DFT results

We ran r2SCAN on the (112) surface of Na2HgGeSe4 (I-4) and found that its surface energy is 0.28 J m-2.
We ran r2SCAN on the GdGaSn2 (041) surface (Cmcm) and found that its surface energy is 0.70 J m-2.
We ran r2SCAN on the Ni5Ir (310) surface (C2/m) and found that its surface energy is 2.12 J m-2.
We ran r2SCAN on the rock-salt manganese(II) telluride (111) surface (Fm-3m) and found that its surface energy is 0.32 J m-2.